Computed values

| Formula | Symmetry | Case | Theory | Remark | Result | lab value |
|---|---|---|---|---|---|---|
| CdSnGeZnO4 | #6 | - | r2SCAN meta-GGA | - | frequency of the lowest Γ-point optical mode (negative values denote imaginary frequencies) 55.52 cm⁻¹; mean high-frequency relative permittivity 7.577; polarization-averaged long-wavelength refractive index 2.753 | - |
| Cu2LiKSe2 | #12 | - | HSE06 hybrid DFT | - | maximum zone-centre vibrational frequency of the computational cell 312.2 cm⁻¹ | - |
| In5N2As3 | #160 | at 3 GPa | r2SCAN meta-GGA | - | density of states N(E) averaged over approximately EF ± 0.2 eV 0.085 states/eV per atom | - |
| zinc-blende cadmium telluride | #216 | under biaxial strain of +2% in the (110) plane, other dimensions fixed | DFT-LDA | - | calculated direct band gap 0.479 eV | unstrained CdTe (zincblende, F-43m): band gap 1.43 eV (298 K) |
| Al3NPAs | #44 | - | r2SCAN meta-GGA | - | unit cell dimension a 3.676 Å; b 3.679 Å; c lattice constant 15.15 Å; density 3.257 g/cm^3; mean nearest-neighbor separation 2.183 Å; shortest As–neighbor distance in the first coordination shell 2.379 Å | - |
| B3N2As | #21 | - | HLE17 | - | reciprocal of the direction-averaged inverse hole effective mass 0.420 mₑ | - |
| PbMgF6 | #148 | - | QSGW | - | calculated energy band gap 6.87 eV | - |
| Na3Ag2F4Br | Cm | - | r2SCAN meta-GGA | - | V/N 16.0 Å^3/atom | - |
| RuNb2 | #164 | - | MACE-MPA-0 (machine-learned potential) | - | Voigt–Reuss–Hill shear modulus 73.46 GPa; VRH-averaged elastic modulus E 199.2 GPa; C11 329.8 GPa; C12 186.9 GPa; C13 185.7 GPa; C33 296.4 GPa | - |
| Al3CuAs2Te2 | #115 | - | DFT (PBEsol) | - | bulk elastic modulus 65 GPa | - |
| HfGeO4 | I41/a | +2.4% biaxial strain in the (001) plane | r2SCAN meta-GGA | - | out-of-plane strain ε⊥ for the (001) orientation -1.924 % | - |
| BaBO3 | #1 | at 4.5 GPa | r2SCAN meta-GGA | - | unit cell dimension a 3.672 Å; b 5.326 Å; c lattice constant 7.848 Å; density 4.631 g/cm^3; mean nearest-neighbor separation 1.619 Å; shortest B–neighbor distance in the first coordination shell 1.324 Å | - |
| YIn2SbTe6 | Pm | - | rVV10 | doubtful: the gap is so narrow that the bands may be crossed or inverted | calculated direct band gap 0.419 eV | - |
| RhNaSe2 | #160 | - | PET-MAD-S 1.6+D3(BJ) (machine-learned potential) | - | frequency of the lowest Γ-point optical mode (negative values denote imaginary frequencies) 95.39 cm⁻¹ | - |
| chalcopyrite CuBSe2 | I-42d | +3% uniaxial strain along [110] | r2SCAN meta-GGA | - | unit cell dimension a 5.369 Å; c lattice constant 9.509 Å; density 5.631 g/cm^3; mean nearest-neighbor separation 2.161 Å; shortest Cu–neighbor distance in the first coordination shell 2.385 Å; longest Cu bond length in the first coordination shell 2.421 Å | - |
| MgAg2Al2 | C2/m | +1.2% biaxial strain in the (001) plane | r2SCAN meta-GGA | - | frequency of the lowest Γ-point optical mode (negative values denote imaginary frequencies) 67.82 cm⁻¹ | - |